DFT results

With DFT (r2SCAN), we obtain for Mg7S5Se2 in R-3m an electron band mass of 0.34 m_e. Calculations on MgBe3S3Se in Pmm2, orthorhombic with DFT (r2SCAN) yield an E_f of -1.21 eV/atom. With DFT (r2SCAN), we obtain for In2NSb in R3m, rhombohedral (strained +3% in shear between [0001] and [11-20]) a density of electronic states g(E) within roughly 0.2 eV on either side of the Fermi level of 0.277 states/eV per atom, an average Fermi velocity of 5.096 10⁵ m/s, an energy relative to the unstrained structure of 0.978 meV atom⁻¹ and a τ_shear of 0.430 GPa. Calculations on Y2AlCo3 in R-3m, rhombohedral with MS2 yield a theoretical energy gap of 0.00 eV.